[DFT (PBE)] 15R-SZn, [1-100] axis strained uniaxially by -1%: unit-cell edge length a = 3.824 Å, lattice constant c = 47.30 Å, ρ_calc = 4.025 g cm⁻³, mean nearest-neighbour (NN) spacing = 2.350 Å, smallest first-neighbour distance of sulfur = 2.350 Å, maximum first-shell S–neighbour separation r_max = 2.361 Å; vs observed: unstrained SZn (15R, R3m): a = 3.82, c = 46.8 Å (hexagonal axes); unstrained SZn (hexagonal, P63mc): density 4.089 g/cm³ (single crystal, 298 K)
[DFT (PBE)] C14 Laves phase NbFe2 in P63/mmc, no spin: unit-cell edge length a = 4.763 Å, lattice constant c = 7.773 Å, ρ_calc = 8.900 g cm⁻³, mean nearest-neighbour (NN) spacing = 2.487 Å; vs observed: NbFe2 (C14 (MgZn2 type), P63/mmc): a = 4.83, c = 7.88 Å
[DFT (PBE)] AlGa5N6 in Cm, no. 8, -1.2% isotropic strain within the (001) plane: unit-cell edge length a = 16.44 Å, b = 3.165 Å, lattice constant c = 5.239 Å, ρ_calc = 5.601 g cm⁻³, mean nearest-neighbour (NN) spacing = 1.931 Å, smallest first-neighbour distance of aluminum = 1.891 Å
[DFT (PBE)] ordered NiGe0.25Si0.75 in Pm, no. 6, +3% isotropic strain within the (001) plane: unit-cell edge length a = 5.414 Å, b = 3.466 Å, lattice constant c = 5.533 Å, ρ_calc = 6.264 g cm⁻³, mean nearest-neighbour (NN) spacing = 2.324 Å, smallest first-neighbour distance of nickel = 2.300 Å
[DFT (PBEsol)] GeNiPtSi in Pmn2_1, no. 31, +2.25% isotropic strain within the (100) plane: unit-cell edge length a = 3.428 Å, b = 5.571 Å, lattice constant c = 6.008 Å, ρ_calc = 10.26 g cm⁻³, mean nearest-neighbour (NN) spacing = 2.379 Å, smallest first-neighbour distance of nickel = 2.417 Å
[DFT (PBEsol)] NiAs-type MoN, +0.5% isotropic strain within the (0001) plane: unit-cell edge length a = 2.845 Å, lattice constant c = 5.629 Å, ρ_calc = 9.255 g cm⁻³, mean nearest-neighbour (NN) spacing = 2.163 Å, smallest first-neighbour distance of nitrogen = 2.163 Å, maximum first-shell N–neighbour separation r_max = 2.163 Å; vs observed: unstrained MoN (phase not stated): density 9180 kg/m³
[DFT (PBEsol)] ordered Mg0.5Cd0.5S in P3m1, no. 156, [11-20] axis strained uniaxially by -2%: unit-cell edge length a = 4.084 Å, lattice constant c = 6.611 Å, ρ_calc = 3.545 g cm⁻³, mean nearest-neighbour (NN) spacing = 2.464 Å, smallest first-neighbour distance of cadmium = 2.509 Å, maximum first-shell Cd–neighbour separation r_max = 2.523 Å
[DFT (PBE)] HfN2W in P-6, no. 174, +1.6% isotropic strain within the (0001) plane: unit-cell edge length a = 5.338 Å, lattice constant c = 5.811 Å, ρ_calc = 13.56 g cm⁻³, mean nearest-neighbour (NN) spacing = 2.120 Å, smallest first-neighbour distance of tungsten = 2.037 Å, maximum first-shell W–neighbour separation r_max = 2.171 Å
[DFT (PBE)] hexagonal WC in P-6m2: unit-cell edge length a = 2.924 Å, lattice constant c = 2.849 Å, ρ_calc = 15.41 g cm⁻³, mean nearest-neighbour (NN) spacing = 2.209 Å, smallest first-neighbour distance of carbon = 2.209 Å, maximum first-shell C–neighbour separation r_max = 2.209 Å; vs observed: a = 2.9, c = 2.8 Å (hexagonal), density 15.6 g/cm³ (298 K)
[r2SCAN meta-GGA] antifluorite Mg2Sn in Fm-3m, at 6 GPa: unit-cell edge length a = 6.521 Å, ρ_calc = 4.008 g cm⁻³, mean nearest-neighbour (NN) spacing = 2.824 Å, smallest first-neighbour distance of magnesium = 2.824 Å, maximum first-shell Mg–neighbour separation r_max = 2.824 Å, change in cell volume = -9.867 %; vs observed: Mg2Sn (antifluorite, Fm-3m) at ambient pressure: density 3.6 g/cm³; Mg2Sn (fluorite type, Fm-3m) at ambient pressure: a = 6.763 Å
[DFT (PBEsol)] ordered Si0.5Ge0.5 in P3m1, no. 156: unit-cell edge length a = 3.913 Å, lattice constant c = 12.82 Å, ρ_calc = 3.934 g cm⁻³, mean nearest-neighbour (NN) spacing = 2.382 Å
[DFT (PBEsol)] ordered GeSe0.5Te0.5 in R-3m, no. 166: unit-cell edge length a = 4.053 Å, lattice constant c = 19.78 Å, ρ_calc = 6.229 g cm⁻³, mean nearest-neighbour (NN) spacing = 2.832 Å